DFT results

When Bi substituting for Te in PtPdTe2Se2 (space group P21/c) (1 in 8) is calculated with DFT-HSE06, the calculated highest occupied to lowest unoccupied eigenvalue gap is 0.000 eV.

When the point defect Bi_{Ge} in Si2GeSn (space group No. 164) (1/8 substitution) is calculated with DFT-HSE06, the calculated highest occupied to lowest unoccupied eigenvalue gap is 0.000 eV.